Formula & System & Theory & Remark & ECoN(Sc) & Largest scandium shift from the ideal position [Å] & Largest oxygen shift from the ideal position [Å] & Largest chlorine shift from the ideal position [Å] \\
\hline
anatase TiO2 with 1 Sc for Ti and 1 Cl for O in 16 formula units & lowest arrangement found, stress-free, space group Pm & r²SCAN+rVV10 & not checked against measurements & 5.9 & 0.08 & 0.36 & 0.89 \\